Formula & Symmetry & Case & Functional & Remark & Result \\
\hline
Dy₆Ga₃Sn₇ & P6̄ & - & DFT (PBEsol) & - & resistivity at 300 K of a square wire 8 nm wide 44.3 μΩ cm \\
HfO2 & R-3 & temperature: 600, bands: hse06, doping: 21 & Boltzmann transport with scattering in proportion to the density of states (r²SCAN's bands fitted to HSE06's, with spin-orbit coupling) & - & Seebeck coefficient with 10²¹ electrons per cm³ at 600 K, with scattering in proportion to the density of states -243 μV/K; Seebeck coefficient with 10²¹ holes per cm³ at 600 K, with scattering in proportion to the density of states 204 μV/K \\
K₂Mg₃Te₄ & Pm & - & an optimally tuned hybrid (PBE-based) & - & tuned share of exact exchange at short range 42.4 %; spread of the Wannier function that it's tuned on 2.98 Å² \\
NaIrSe₂ & R3̄m & temperature: 300 & Boltzmann equation in PET-MAD, on a structure that the potential relaxed and DFT didn't & - & share of the lattice thermal conductivity that is tunnelling between modes at 300 K by the Boltzmann equation in a learned potential 2.12 %; share of the heat-carrying phonons' scattering that is by four-phonon collisions at 300 K by the Boltzmann equation in a learned potential 11.3 %; free path beyond which half of the heat is carried at 300 K by the Boltzmann equation in a learned potential 20.4 nm; lattice thermal conductivity along a at 300 K by the Boltzmann equation in a learned potential 6.84 W/(m K); lattice thermal conductivity along b at 300 K by the Boltzmann equation in a learned potential 6.84 W/(m K); lattice thermal conductivity along c at 300 K by the Boltzmann equation in a learned potential 1.51 W/(m K) \\
SnGeSi₂ & Pna2₁ & - & r2SCAN meta-GGA & - & density 4.29 g/cm³; energy above competing phases 73 meV/atom; cohesive energy 4.05 eV/atom \\
hexagonal Sb₂Te & - & - & r²SCAN+D4 & only rough, in a semimetal & ratio of the second-greatest to the greatest of the three principal plasma energies 1 \\
YIn₁₁N₁₂ & Pmc2₁ & (110) surface & r²SCAN+rVV10 & - & surface energy 1.7 J/m2 \\
AgI & F-43m & element: Ag & r²SCAN+rVV10, harmonic & - & root-mean-square displacement of Ag along one axis at 298 K by r2SCAN with dispersion forces 0.292 Å \\
MgPo & F-43m & - & HSE06 hybrid DFT & - & calculated band gap 1.8 eV \\
Sb₃AsSe₅S & P3m1 & - & r²SCAN+rVV10 & - & net magnetic moment 0.0 μB/atom \\
Bi₂Ti₂O₇ & P2₁ & temperature: 300, mass of: Bi, mass: 139.0 & Boltzmann equation in the hybrid HSE06, with Bi's mass set to 139 & - & mean lattice thermal conductivity at 300 K by the Boltzmann equation in HSE06, with one element's mass changed 1.44 W/(m K); lattice thermal conductivity in its best direction at 300 K by the Boltzmann equation in HSE06, with one element's mass changed 1.90 W/(m K); lattice thermal conductivity in its worst direction at 300 K by the Boltzmann equation in HSE06, with one element's mass changed 1.17 W/(m K); ratio of the best direction's lattice thermal conductivity to the worst's at 300 K by the Boltzmann equation in HSE06, with one element's mass changed 1.62; mean lattice thermal conductivity with one isotope of each element at 300 K by the Boltzmann equation in HSE06, with one element's mass changed 1.44 W/(m K); mean width of the phonons, as a share of their frequency, at 300 K by the Boltzmann equation in HSE06, with one element's mass changed 6.34 % \\
Cs₂AuPO₄ & C2/m & - & HSE06 hybrid DFT & - & calculated least direct gap 3.86 eV \\
K2AuAsS4 & P21/m & - & HSE06 hybrid DFT & - & complexity factor of the holes in HSE06 3.3; hole mass in HSE06, in the lightest direction 0.41 mₑ; least vertical distance from the holes' band to the next, near its edge, in HSE06 0.23 eV; assured complexity factor of the holes in HSE06 2.9; assured density-of-states mass of the holes in HSE06 2.11 mₑ \\
MgGa₂Al₄SiN₈ & Pm & - & r²SCAN+rVV10 & - & density 4.01 g/cm³; energy above competing phases 57 meV/atom; cohesive energy 5.44 eV/atom \\
MgB₂C & Amm2 & (100) surface & r2SCAN meta-GGA & - & work function 3.1 eV \\
Ca₂OCl₂ & P2₁/c & (100) surface & r2SCAN meta-GGA & - & surface energy 0.3 J/m2 \\